Q: What does LAK on r2SCAN geometries give for an O atom (bonded to 2 Ga and 1 Zn at 1.81 to 1.97 Å) in a-InGaZnO4 (cooling rate 270 K/ps) (defect-free, quenched sample 6) (remark: such values missed their lab check; a learned potential made the glass)?
A: The ¹⁷O quadrupolar coupling constant C_Q is 4.97 MHz.